crystal, symmetry, case, theory, remark, result
WS2, P63/mmc, "neutral Vac(S), supercell of 24 atoms, under tungsten-rich conditions", DFT-LDA, doubtful: it includes the strain energy of another functional's geometry, formation energy E_f 2.06 eV
HfZrSiN4, I212121, -, DFT (PBEsol), -, cell volume per atom 12.3 Å^3/atom
TaNbCN, Pmm2, -, PET-OMat-S (machine-learned potential), -, bulk modulus B 288 GPa
Al3SbAs2, Imm2, "Se substituting for Sb, 1 in 5", DFT (PBEsol), -, lattice constant a 4.106 angstrom; cell parameter along the b axis 12.37 angstrom; c 5.787 angstrom; mean distance between the dopant and its 4 nearest neighbours 2.572 angstrom; relative change in volume per atom -1.612 %
TaMoSe4, P-6m2, "P substituting for Se (next to 3 Mo), 1 in 16", DFT-LDA, doubtful: it includes the strain energy of another functional's geometry, substitution energy 1.23 eV
B1 SrS, -, "(001) slab, t_film = 17.7 Å", r2SCAN meta-GGA, doubtful: it includes the strain energy of another functional's geometry, specific surface energy 0.43 J m⁻²
WHfSe2Te2, P-6m2, "As(Te), 1/8 substitution", r2SCAN+D3(BJ), -, electronic DOS in a window of about ±0.4 eV centered on the Fermi energy 0.362 states/eV per atom
NbRu3Al2, Cmmm, "neutral Ru(Nb), pure-element reservoirs, 24-atom supercell", PET-OMAD-S (machine-learned potential), -, formation energy E_f 2.30 eV